DFT results

Calculations on CoPt4 (I4/m) with r²SCAN yield a calculated band gap of 0.00 eV.